monoclinic Ag₂Ni₃Sn₂ (space group No. 12), +1.5% uniaxial strain along [010] | rSCAN | V/N 17.1 Å³ per atom
orthorhombic HfO₈SiZr₂ (space group No. 65) | SevenNet-l3i5 (machine-learned potential) (remark: without LO-TO splitting) | highest optical phonon frequency at Γ 777 cm-1